Calculated properties

compound, space group, system, functional, remark, result
PtMo, Pm-3m, -, GGA-PBE, -, D(E) averaged from about 0.2 eV below to about 0.2 eV above EF 1.718 states/eV per atom
PtTe, R-3m, -, vdW-DF-cx, -, D(E) averaged from about 0.2 eV below to about 0.2 eV above EF 0.515 states/eV per atom; ⟨vF⟩ 7.455 10⁵ m/s
Se (selenium), Pm-3m, under biaxial strain of +2.4% in the (001) plane, LDA, -, D(E) averaged from about 0.2 eV below to about 0.2 eV above EF 0.509 states/eV per atom
RbScRu2O6, I-42m, -, optB86b-vdW, -, D(E) averaged from about 0.2 eV below to about 0.2 eV above EF 0.597 states/eV per atom
Ag2InTaO5, P4mm, at 15 GPa, GGA-PBE, -, D(E) averaged from about 0.2 eV below to about 0.2 eV above EF 0.076 states/eV per atom
RuCoAl2, P4/mmm, "-2.4% biaxial strain in the (001) plane, other dimensions held", r²SCAN, -, D(E) averaged from about 0.2 eV below to about 0.2 eV above EF 0.418 states/eV per atom; ⟨vF⟩ 5.038 10⁵ m/s; ΔE vs. the undeformed cell 22.98 meV/atom; average of the two in-plane principal stresses (tension taken as positive) -12.77 GPa
NiHf6Sb2, P-62m, under biaxial strain of +1% in the (0001) plane, rSCAN, -, D(E) averaged from about 0.2 eV below to about 0.2 eV above EF 0.493 states/eV per atom
PdSe (palladium(II) selenide), Fm-3m, -, GGA-PBE, -, D(E) averaged from about 0.2 eV below to about 0.2 eV above EF 0.560 states/eV per atom; ⟨vF⟩ 9.539 10⁵ m/s
VHf2CN2, P3m1, -, LDA, -, D(E) averaged from about 0.2 eV below to about 0.2 eV above EF 0.394 states/eV per atom
CoN (cobalt mononitride), F-43m, uniaxially strained by -1.2% along [111], r²SCAN, -, D(E) averaged from about 0.2 eV below to about 0.2 eV above EF 0.717 states/eV per atom; ⟨vF⟩ 5.015 10⁵ m/s; ΔE vs. the undeformed cell 0.722 meV/atom; uniaxial stress (tension positive) -2.135 GPa
Mo3CrN4, P-6m2, -1.6% biaxial strain in the (0001) plane, r2SCAN+SOC, -, D(E) averaged from about 0.2 eV below to about 0.2 eV above EF 0.475 states/eV per atom; ΔE vs. the undeformed cell 11.41 meV/atom; average of the two in-plane principal stresses (tension taken as positive) -12.50 GPa
CoSnH3, Cmcm, -, optB86b-vdW, -, D(E) averaged from about 0.2 eV below to about 0.2 eV above EF 0.479 states/eV per atom
WNbTiHfN4, P2/m, -, r²SCAN, -, D(E) averaged from about 0.2 eV below to about 0.2 eV above EF 0.409 states/eV per atom
WAs2 (tungsten diarsenide), I4/mmm, -, LDA, -, D(E) averaged from about 0.2 eV below to about 0.2 eV above EF 0.638 states/eV per atom; ⟨vF⟩ 5.781 10⁵ m/s
Pd2Pt3Ge2Si3, Cmmm, -, GGA-PBE, -, D(E) averaged from about 0.2 eV below to about 0.2 eV above EF 0.360 states/eV per atom
δ-vanadium nitride, -, -, WC, -, D(E) averaged from about 0.2 eV below to about 0.2 eV above EF 0.817 states/eV per atom; ⟨vF⟩ 4.395 10⁵ m/s
WNb2Ta2C5, R-3m, -, PW91, -, D(E) averaged from about 0.2 eV below to about 0.2 eV above EF 0.370 states/eV per atom
ZrVSi, P4/nmm, -, GGA-PBE, -, D(E) averaged from about 0.2 eV below to about 0.2 eV above EF 0.499 states/eV per atom
NiFe3B4, Imm2, uniaxially strained by -1% along [001], GGA-PBEsol, -, D(E) averaged from about 0.2 eV below to about 0.2 eV above EF 0.541 states/eV per atom; spin polarization near EF -55.54 %; maximum local spin moment 1.339 μ_B; ΔE vs. the undeformed cell 1.119 meV/atom; uniaxial stress (tension positive) -4.500 GPa
Ba-122 (Ba122), -, under biaxial strain of -1.5% in the (110) plane, GGA-PBE, doubtful, D(E) averaged from about 0.2 eV below to about 0.2 eV above EF 0.625 states/eV per atom; ΔE vs. the undeformed cell 4.655 meV/atom; average of the two in-plane principal stresses (tension taken as positive) -2.473 GPa
Ru6PtNi, P-6m2, -, BLYP, -, D(E) averaged from about 0.2 eV below to about 0.2 eV above EF 1.222 states/eV per atom
FeLiP, P4/nmm, "+3% [001] uniaxial strain, lateral dimensions fixed", r²SCAN, -, D(E) averaged from about 0.2 eV below to about 0.2 eV above EF 0.485 states/eV per atom; uniaxial stress (tension positive) 3.051 GPa
antiperovskite GaFe3C, -, -, GGA-PBEsol, -, D(E) averaged from about 0.2 eV below to about 0.2 eV above EF 0.889 states/eV per atom; spin polarization near EF -58.55 %; Voigt–Reuss–Hill shear modulus 107.5 GPa; aggregate Young's modulus Y (VRH) 282.3 GPa; elastic constant C11 498.8 GPa; elastic constant C12 127.4 GPa
HfTi3CP3, R3m, uniaxially strained by -1.5% along [0001], GGA-PBEsol, -, D(E) averaged from about 0.2 eV below to about 0.2 eV above EF 0.489 states/eV per atom